First-principles data

Crystal; Space group; System; Functional; Remark; Result
α-Al2O3; -; W on the Al site, M_tot = 3 μ_B at q = 0, M_tot = 2 μ_B at q = -1; DD-r²SCAN; a lower state was found; "total mass-weighted distortion ΔQ (0/-1) 2.03 amu^½ Å; maximum ionic displacement between the 0 and -1 charge states 0.13 angstrom"
W diffusion along the Σ7 (21-30)[0001] symmetric tilt grain boundary in hcp Ru; -; -; RPBE; the same calculation in r2SCAN missed its lab check; "Ea along [0001], with any defect formation energy included 2.51 eV; Ea along [4-510], with any defect formation energy included 3.48 eV"
CH3C* dissociation into CH3* and C* on the Si/Ti-terminated Ti5Si3(0001) surface; -; -; harmonic transition-state theory on RPBE//rev-vdW-DF2; "the program warned about an electronic state; the barrier may be far too high, as the top wasn't joined to the reactant; no saddle, as the path falls straight to the products"; "log10 kf(200 °C) in s⁻¹ -3.6; log10 kf(300 °C) in s⁻¹ -0.9; log10 kf(400 °C) in s⁻¹ 1.1"
the reaction Co(acac)2* → Co(CH3C(O)CHC(CH2)O)(acac)* + H* on Si-terminated CoSi2(111) precovered with 16.1 Si per nm²; -; 1.49 nm² cell, acac: acetylacetonate; optB88-vdW//rev-vdW-DF2; the same calculation in rev-vdW-DF2 missed its lab check on clean surfaces' barriers; "activation barrier relative to the adsorbed reactant 1.02 eV; energy of the activated complex relative to the reactant in the gas phase -1.15 eV; difference in gas-referenced transition-state energy between the covered and clean surfaces (covered − clean) 0.43 eV"
aqueous scission of the molybdenum–oxygen bond in MoO2(OH)-OMoO2OH (a molecular model for MoO3) by HF in the presence of H3O⁺; -; 3 more waters included explicitly, 1 mol dm⁻³ etchant with its components already associated, metal first takes up the new ligand; r²SCAN-D4/SMD//B3LYP-D4; "this method missed its lab check; rough, as its top isn't a saddle; the metal has fewer neighbors than in many solids, so may react far more easily than its film; the metal may hold too few waters; ωB97M-V's barriers on metals are below measured ones; forms with a further bridge, which can be much lower, were left out"; "ΔG‡ at 25 °C (maximum rise in G from the reactants or any prior minimum) 34.4 kJ mol⁻¹; log10 of the pseudo-first-order Eyring rate constant per bond in s⁻¹ at 25 °C and 1 mol/L preassociated etchant 6.8"
(01-12) surface of α-AlF3 at its hexacoordinate site; -; reaction Al(NH2)* + F* + NH3(g) → Al(NH2)2* + HF(g) at a top Al atom (originally bonded to 6 F), 1.92 nm² supercell; HSE06-D3(BJ)//r²SCAN+rVV10; not checked against measurements; reaction energy of the ligand uptake step 0.47 eV
amorphous InGaO_x (In/Ga = 1/5); -; "O atom (bonded to 1 In and 2 Ga; to 2 Ga without the defect; 3.34 Å from the defect) at interstitial H (charge -1; as a hydroxyl; nearest metals Ga at 2.4 Å, In at 2.6 Å, Ga at 2.6 Å, Ga at 2.9 Å and In at 3.2 Å)"; HSE06 on r²SCAN geometries; "such values missed their lab check; a learned potential made the glass; metals trap two of the electrons, and in HSE06 such forms are almost never as stable as charge +1; includes a lasting rearrangement of the glass; the sign means little, as η is near 1"; ¹⁷O quadrupole coupling C_Q (eQV_zz/h) 3.74 MHz
a single Fe adatom on Si(100)-(2×1), with one Cl on each dimer atom; -; -; DFT-PBEsol; "the same calculation in r2SCAN+rVV10 missed its lab check on barriers; the search for paths was incomplete; the adatom is metastable, as it's lower once it enters or rearranges the surface; it may sink or react before it hops; it lies within the top layers, so is no ordinary adatom"; "minimum activation energy for surface diffusion by hopping 1.205 eV; hopping diffusion barrier along the second easiest direction 1.301 eV"
a free-standing (011) film of 12 cation layers cut from polar orthorhombic (Pca21) Hf0.5Zr0.5O2; -; polar axis c, Hf and Zr in alternate planes, bare; one-shot HSE06 on r²SCAN+rVV10 orbitals and geometries; "not checked against measurements; it may have no barrier to the lower form; only metastable; the k-mesh can miss a band edge"; "electron affinity from the bulk CBM at the positive polar surface -0.05 eV; electron affinity of the P− face measured from the bulk EC 2.95 eV"
CuInP2S6-type AgBiP2Se6 monolayer; -; upward dipole, relaxed starting from a polar structure; DFT (LDA); not checked against measurements; "lattice parameter a 6.522 angstrom; thickness t between the top and bottom planes of atoms 3.48 angstrom; vertical 2D polarization (up is positive) 1.77 pC/m; electrostatic potential offset of the upper vacuum from the lower vacuum 0.200 V"
amorphous InZnO_x (In/Zn = 1/3); -; "O atom (bonded to 4 Zn; 3.04 Å from the defect) at an O vacancy holding two H (charge 0; as two H on metals; the missing O was bonded to 1 In and 3 Zn; nearest metals In at 2.0 Å, Zn at 2.1 Å, Zn at 2.1 Å, Zn at 2.3 Å and In at 3.3 Å)"; LAK on r²SCAN geometries; "such values missed their lab check; a learned potential made the glass"; ¹⁷O quadrupole coupling C_Q (eQV_zz/h) 2.18 MHz
decomposition of chemisorbed or physisorbed RuCl2(CO) to surface-bound RuCl(CO) and Cl on Al/Ru-terminated RuAl(110); -; -; rev-vdW-DF2; this method puts whole depositions too far uphill; reaction energy for separately adsorbed reactants and products -0.16 eV
hexagonal VSi2; P6222, #180; bound Br–vacancy pair, with the vacancy on the Si site,, Br coordinated by 5 V and 9 Si; DFT-r2SCAN; -; "minimum Br-V distance 2.48 angstrom; minimum Br-Si distance 2.65 angstrom; Br offset from the closest perfect-lattice Si position (a vacancy) 0.04 angstrom"
ferroelectric TaLiO3; -; Co interstitial defect; DFT-HSE06; "a lower state may be missing; a further charge may be stable; this method missed its lab check"; "highest stable charge q 4 e; lowest stable net charge 0.00 e"
zinc-blende GaAs; F-43m, #216; S on the As site next to Sn on the Ga site, lowest-energy structure taken separately for each charge; DFT-r2SCAN; the pair may not be bound; "V_rel (q = +2, EF = VBM) 12.6 Å³; V_rel (q = +2, EF = CBM) 48.1 Å³; slope of defect formation energy vs. (001) biaxial tensile strain, charge state +2, Fermi level at VBM -65 meV/%; dE_f/dε for uniaxial stress ∥ [110] (ε > 0 in tension, q = +2, EF = E_VBM, min. over orientations) -33 meV/%; maximum strain derivative of the defect formation energy over orientations, uniaxial tension along [110], charge state +2, Fermi level at the VBM -31 meV/%"
Y/H co-doped o-Hf0.5Zr0.5O2 (nonpolar Pbcn, Y on 3.12% of cation sites, H on 1.56% of anion sites); -; stress-free, Zr16Hf15YO63H SQS supercell, one configuration; HSE06 on r²SCAN+rVV10 geometries; not checked against measurements; ΔE relative to the polar Pca2_1 phase 33.1 meV per formula unit